Calculated properties

At the r2SCAN level, ordered Zr0.5Ti0.5SeTe in No. 164 shows a mean density of states in a window of roughly ±0.2 eV centred on EF of 0.261 states/eV per atom. According to r2SCAN, Ge4SiC3 in No. 160 has a mean density of states in a window of roughly ±0.2 eV centred on EF of 0.245 states/eV per atom. At the PBEsol level, Sr4Pd3Sn in No. 25 shows a mean density of states in a window of roughly ±0.2 eV centred on EF of 0.578 states/eV per atom. At the r2SCAN+rVV10 level, NiPd5Si3 in No. 119 (-1.5% strain along [100], no Poisson relaxation) shows a mean density of states in a window of roughly ±0.2 eV centred on EF of 0.462 states/eV per atom, an E(ε) − E(0) of 2.812 meV per atom and a σ (uniaxial, tension positive) of -3.980 GPa. At the rev-vdW-DF2+SOC level, VSnS2Se2 in No. 164 shows a mean density of states in a window of roughly ±0.2 eV centred on EF of 0.297 states/eV per atom, a maximum site-projected spin moment of 1.147 μ_B and a largest single-atom μ_orb (magnitude) of 0.012 μ_B. According to MS1, Ti4NbCu3 in No. 123 has a mean density of states in a window of roughly ±0.2 eV centred on EF of 0.967 states/eV per atom, a spin polarization near the Fermi level of 4.45 % and a maximum site-projected spin moment of 0.792 μ_B. According to EV93, GdNi2P2 in I4/mmm (+0.8% uniaxial strain along [100]) has a mean density of states in a window of roughly ±0.2 eV centred on EF of 0.335 states/eV per atom, a spin polarization near the Fermi level of 0.20 % and a maximum site-projected spin moment of 6.742 μ_B. According to LDA, tetragonal SrCuO2 ((100) biaxial strain, ε = -1.2%) has a mean density of states in a window of roughly ±0.2 eV centred on EF of 0.174 states/eV per atom, a Fermi velocity averaged over the Fermi surface of 6.825 10⁵ m/s, an E(ε) − E(0) of 3.091 meV per atom and an average in-plane stress (σxx + σyy)/2 (tensile > 0) of -3.101 GPa.